## V_O–S complex near the a-SiO2/a-InGaZnO4 interface, model 2, 6.6 Å into the amorphous InGaZnO4 from interface 1
HSE06 results
remark: one site in one model
net spin magnetic moment in charge state 0: 0.00 μB
distance from the S atom to its nearest bonded neighbor, Ga, in the 0 charge state: 2.235 angstrom
atomic charge of S in the intrinsic atomic orbital basis, charge state 0: -0.22 e

## an O vacancy near the interface of orthorhombic Hf0.5Zr0.5O2(100) on amorphous SiO2, 3.3 Å into the amorphous SiO2 from interface 2, at a site bonded to 2 Si
HSE06 results
remark: one site in one model
net spin magnetic moment in charge state +2: 0.00 μB
minimum Si–Si distance across the vacancy (q = +2): 4.75 angstrom

## interstitially incorporated C close to where the SiO2 film meets the 4H-SiC(1-100) substrate, 0.2 Å into the 4H-SiC from interface 1, bonded to 1 C + 1 O at charge +2, bonded to 1 C + 1 O + 1 Si at charge -4
HSE06 results
remark: one site in one model; its depth differs with its charge
net spin magnetic moment in charge state -2: 0.00 μB
distance from the C atom to its nearest bonded neighbor, O, in the -2 charge state: 1.137 angstrom
atomic charge of C in the intrinsic atomic orbital basis, charge state -2: 0.12 e

## vanadium on W's site in free-standing monolayer 2H-WS2
HSE06 results
remark: such sites, shapes and spins missed their lab check
N_↑ − N_↓ (q = -1): 0.0 μB
distance from V to the nearest S atom, charge state q = -1: 2.34 angstrom
q_Bader(V), charge state -1: 1.45 e